Simulation summary

HSE06 ΔSCF on r²SCAN+rVV10 geometries predicts that a Cl atom (in Cl2Ta; bonded to Ta) of the adsorbed product of the step O-H* + (O)2TaCl3* → (O)3TaCl2* + HCl (earlier: TaCl5 binds at O-H and loses Cl as HCl, then the grafted group loses Cl as HCl to another O-H) on amorphous SiO2 with 4.1 OH per nm² (coverage 0.69 per nm²) (remark: not checked against measurements; one small patch, and a learned potential made the glass; the surface is metastable, as it has a lower form; the product may have lower forms) has a core-level Cl 2p3/2 binding-energy shift (relative to Cl bonded to Ta in gaseous TaCl5, the mean over its unlike such atoms) of -0.17 eV.
LC-ωPBE-D3(BJ)/SMD//B3LYP-D4 gives Ga-As cleavage by aqueous acetic acid in a Ga(OH)2(H2O)-AsH2 cluster representing GaAs (3 added explicit waters, c(etchant) = 1 mol/L, via initial addition of the new group to the metal) (remark: this method missed its lab check; the change with temperature is unreliable; a lower path may exist; the metal has fewer neighbors than in many solids, so may react far more easily than its film; the metal may hold too few waters; ωB97M-V's barriers on metals are below measured ones) a log10 of the Eyring rate per bond in s⁻¹ (80 °C, 1 mol/L of etchant) of 0.4.
HSE06 on r²SCAN geometries predicts that InP (F-43m) with S on 6.25% of the P sites (1.2×10²¹ cm⁻³) (periodic array of neutral dopants, at the undoped r2SCAN+rVV10 lattice, no spin-orbit coupling) (remark: not checked against measurements) has a number of free electrons per dopant of 1 and a computed band gap of the undoped host of 1.389 eV.
RPBE//rev-vdW-DF2 predicts that the reaction Mo(Cp)* → Mo* + (Cp)* on Mo(110) precovered with 10.7 O per nm² (A = 1.12 nm²) (remark: this method puts whole depositions too far uphill; the layer rearranges into a higher form than its reference, and a lower one may exist; the layer has a lower arrangement that the search missed) has a reaction energy (each species adsorbed separately) of 1.69 eV.
HSE06 gives a substitutional Cd impurity at the Mg site (Cd_{Mg}) in B1 magnesium oxide (ground-state structure at each charge state q) (remark: not checked against measurements) a change in formation energy at a hydrostatic volume change of -1.5% (charge 0) of 142 meV, a change in formation energy at a hydrostatic volume change of +1.5% (charge 0) of -136 meV, a change in formation energy at -2% biaxial strain in the (001) plane in the most favourable orientation (charge 0) of 279 meV, a change in formation energy at +2% biaxial strain in the (001) plane in the most favourable orientation (charge 0) of -228 meV, a change in formation energy at -1% strain under uniaxial stress along [110] in the most favourable orientation (charge 0) of 61 meV and a change in formation energy at +1% strain under uniaxial stress along [110] in the most favourable orientation (charge 0) of -59 meV.
LAK on r²SCAN geometries gives an In atom (bonded to 6 O; 3.49 Å from the defect) at interstitial H (charge -1; as a hydroxyl; nearest metals Zn at 2.5 Å, Zn at 2.5 Å, Zn at 2.6 Å, Zn at 2.6 Å and In at 2.7 Å) in amorphous In-Zn-O with In:Zn = 1:2 (remark: such values missed their lab check, which had only other elements; a learned potential made the glass; it may ionize in a larger cell; metals trap two of the electrons, and in HSE06 such forms are almost never as stable as charge +1) a quadrupole coupling C_Q of ¹¹⁵In of 283 MHz.
transition-state theory on r²SCAN+rVV10 gives the reaction aniline → C6H6N* + H* (by C-H scission) on bare Ta(110) slab (10 Pa gas pressure, 1.23 nm² cell) (remark: this method missed its lab check on sticking probabilities) a Arrhenius activation energy of the reaction from the adsorbed state (250 °C) of 0.43 eV, a log10 of the prefactor of the reaction from the adsorbed state in s⁻¹ (250 °C) of 12.8, a log10 of the rate constant of the reaction from the adsorbed state in s⁻¹ (250 °C) of 8.6, a log10 of the reverse rate constant in s⁻¹ (250 °C) of 1.4 and a log10 of the reaction probability per collision (250 °C) of 0.0.
HSE06 predicts that Ti on Hf's site in free-standing monolayer 1T-HfS2 (remark: such sites, shapes and spins missed their lab check) has a net spin moment (charge -1) of 1 μB, a distance from the Ti atom to its nearest neighbour, S (charge -1) of 2.49 Å, a Bader charge of the Ti atom (charge -1) of 1.77 e, a net spin moment (charge -2) of 2 μB, a distance from the Ti atom to its nearest neighbour, S (charge -2) of 2.58 Å and a Bader charge of the Ti atom (charge -2) of 1.59 e.
r2SCAN predicts that Si on the Co site at the Σ11 (113)[1-10] symmetric tilt grain boundary in fluorite CoSi2 (Co-site substitution 3.6 Å off the boundary plane, one antisite per 0.94 nm² of boundary) (remark: not checked against measurements) has a segregation energy from a substitutional site in bulk CoSi2 (negative if bound) of 0.14 eV.
r²SCAN+rVV10 predicts that I-covered Al(111) at a coverage of 10.9 I atoms/nm², starting from the clean surface (cell area 0.83 nm²) (remark: a rebuilt layer, which a real surface needn't reach; from a provisional projection) has a mean I-Al ICOHP (added I bonded to 1 Al) of -5.97 eV and a mean I-Al bond order ICOBI (added I bonded to 1 Al) of 1.02.
r²SCAN+rVV10 gives Si-doped antipolar orthorhombic Pbca Hf0.5Zr0.5O2 with 6.25% of the cation sites occupied by Si (epitaxially strained to the (111) plane of the polar phase at -2% biaxial strain, in its own lowest-energy orientation, single Hf15Zr15Si2O64 SQS) (remark: not checked against measurements) a shortest edge of the pseudocubic cell of 4.969 Å, a middle edge of the pseudocubic cell of 5.030 Å and a longest edge of the pseudocubic cell of 5.181 Å.
HSE06 on r²SCAN geometries predicts that a Zn atom (bonded to 3 O; 2.33 Å from the defect) at interstitial H (charge -1; as a hydroxyl; nearest metals Zn at 2.3 Å, Zn at 2.6 Å, In at 2.9 Å, In at 3.0 Å and In at 3.3 Å) in amorphous InGaZnO4 with a low mass density of 5.24 g cm⁻³ (remark: such values missed their lab check; a learned potential made the glass; metals trap two of the electrons, and in HSE06 such forms are almost never as stable as charge +1) has a quadrupole coupling C_Q of ⁶⁷Zn of 54.3 MHz.
LC-ωPBE-D3(BJ)/SMD//B3LYP-D4 gives the aqueous cleavage of the Ge-S bond of Ge(OH)3-SGeH3 (a cluster model of sulfur-passivated germanium) by H3PO4 (3 added explicit waters, c(etchant) = 1 mol/L, associative path instead of the lowest path located) (remark: this method missed its lab check) a Gibbs energy barrier at 25 °C (largest rise from the reactants or any minimum reached first) of 85.3 kJ/mol.
PBEsol + non-self-consistent spin-orbit coupling on rescaled r²SCAN geometries gives RhSi (rhodium silicide) [P213] (remark: not checked against measurements) a bulk ballistic conductance per area at 300 K (along [111]) of 0.101 ×10¹⁵ S/m².
ωB97X-D3(BJ) predicts that the reactant complex of the gas-phase ligand exchange Ni(tmeda)Cl2 + BH3 → NiH(tmeda)Cl + BH2Cl (triplet; tmeda: tetramethylethylenediamine) has a Ni-Cl distance (bond that the reaction breaks) of 2.27 Å, a Ni-Cl Mayer bond order (bond that the reaction breaks) of 0.68, a B-H distance (bond that the reaction breaks) of 1.21 Å, a B-H Mayer bond order (bond that the reaction breaks) of 0.89, a Ni-H distance (bond that the reaction forms) of 3.58 Å and a Ni-H Mayer bond order (bond that the reaction forms) of 0.00.
transition-state theory on rev-vdW-DF2//r²SCAN+rVV10 (no better than guessing on published processes) gives the initial uptake of bis(cyclopentadienyl)ruthenium after the inhibitor aniline (100 Pa; a full layer wherever it stays) on bare TiN(100) compared with a-Si3N4 terminated by 4.3 NH2 and 4.3 NH groups per nm² (precursor pressure at the surface 10 Pa) (remark: this method missed its lab check on sticking probabilities; first steps on ideal surfaces, not a film's selectivity; one patch of a glass that a learned potential made; the slab has a lower form; this approach missed its lab check on selectivity; uptake on TiN(100) may be too low) a log10 of the uptake rate on TiN(100) over that on Si3N4 (150 °C) of -18.8, a log10 of the uptake rate on TiN(100) over that on Si3N4 (250 °C) of -15.1 and a log10 of the uptake rate on TiN(100) over that on Si3N4 (350 °C) of -12.5.
rev-vdW-DF2 gives Hf(NEtMe)4 adsorbed on W(110), with half a layer of O in threefold hollows (2×1) (intact molecule, surface coverage 0.59 nm^-2) (remark: partly dissociated, with a bond stretched by over 18%; at best metastable, as a reacted form is lower in r2SCAN+rVV10) a shortest bond from adsorbate Hf to surface O of 2.22 Å.
B2GP-PLYP-D3(BJ)//ωB97X-D3(BJ) gives the reaction BCl2(OH2)(g) → BCl(OH2)(g) + Cl(g) (remark: not checked against measurements; a ligand is only loosely held, with no true bond) a bond dissociation energy at 0 K of 3.68 eV.
LAK on r²SCAN geometries predicts that an O atom (bonded to 1 In and 3 Zn; 3.39 Å from the defect) at an O vacancy holding one H (charge +1; as H on metal; the missing O was bonded to 1 In, 1 Ga and 2 Zn; nearest metals Zn at 2.0 Å, Zn at 2.0 Å, In at 2.5 Å, Ga at 2.9 Å and Ga at 3.2 Å) in amorphous oxide with a metal composition of In:Ga:Zn = 3:1:2 (remark: such values missed their lab check; a learned potential made the glass) has a quadrupole coupling C_Q of ¹⁷O of 2.00 MHz.
rev-vdW-DF2//r²SCAN+rVV10 gives AlMe3 adsorbed on bare tetragonal SrTiO3(001), TiO2-ended (coverage 0.83 per nm², reacted: split into AlCH3 (on O and Sr) and 2 × CH3 (on Ti), 2 Al-C bonds opened) (remark: not checked against measurements; the real surface's reconstruction is left out; counts from the monomer, though the vapour can be largely dimers; other products may be lower) a reactive adsorption energy from the gas (negative if exothermic) of -2.85 eV.
HSE06 on r²SCAN geometries predicts that a Zn atom (neighbours O at 1.93, 1.95 and 1.99 Å; nearest metal Zn at 2.89 Å; 1.93 Å from the defect) at an O vacancy (charge +1; the missing O was bonded to 4 Zn; nearest metals Zn at 1.8 Å, Zn at 1.9 Å, Zn at 2.0 Å, Zn at 2.3 Å and Ga at 3.5 Å) in amorphous oxide with a metal composition of In:Ga:Zn = 1:1:4 (remark: not checked against measurements; a learned potential made the glass; the isotropic part lacks core polarization; this form is never the stable one in HSE06) has an isotropic ⁶⁷Zn hyperfine coupling of 96.0 MHz, a principal ⁶⁷Zn hyperfine value (smallest in size) of 88.0 MHz, a principal ⁶⁷Zn hyperfine value (middle in size) of 90.0 MHz and a principal ⁶⁷Zn hyperfine value (largest in size) of 111 MHz.
LAK on r²SCAN geometries gives an O atom (bonded to 3 In and 1 Ga at 1.89 to 2.33 Å) in amorphous In-Ga-Zn oxide (In:Ga:Zn = 10:1:1) (defect-free, quenched sample 3) (remark: such values missed their lab check; a learned potential made the glass) a quadrupole coupling C_Q of ¹⁷O of 3.71 MHz.
r²SCAN+rVV10//rev-vdW-DF2 gives the Ru(CH2C(CH)CH2) fragment adsorbed on the (10-15) surface of ruthenium (remark: the same calculation in rev-vdW-DF2 missed its lab check) a formation energy (against Ru(s), CH4(g) and H2(g)) of 3.05 eV.
ωB97M-V/SMD//B3LYP-D4 predicts that F⁻-assisted hydrolysis of the Si–O bond in Si(OH)F2-OSiH3 (SiO2 cluster model) in aqueous solution (associative attack at 1 molar etchant, with 3 more water molecules included explicitly) (remark: this method missed its lab check) has an electronic energy of the reactant complex relative to the separated reactants of -53.4 kJ/mol, an electronic energy of the first transition state relative to the separated reactants (Si-O forms and H transfer) of -28.1 kJ/mol, an electronic energy of the intermediate relative to the separated reactants (adduct) of -65.9 kJ/mol, an electronic energy of the second transition state relative to the separated reactants (Si-O breaks and H transfer) of -37.7 kJ/mol and an electronic energy of the product complex relative to the separated reactants of -57.8 kJ/mol.